Simulation summary

According to PBE, NaAlTe2 (I4/mcm) (+3% uniaxial strain along [100]) has a theoretical E_g^dir of 1.272 eV.